Simulation summary

## HfZr2Ir2In3 [Amm2]
DFT-r2SCAN results
calculated band gap: 0.0 eV

## VTi2Mg [P4/mmm]
DFT-r2SCAN results
mean combined spin moment of each V atom and the polarization it induces: 1.14 μ_B

## Mn2CoB2 [P4/mbm]
DFT-r2SCAN results
mean Mn Bader volume: 8.9 Å^3
mean Co Bader volume: 10.5 Å^3
mean B Bader volume: 8.6 Å^3

## Ru2FeMn [Imm2]
DFT-r2SCAN results
DOS at E_F: 0.81 per eV per atom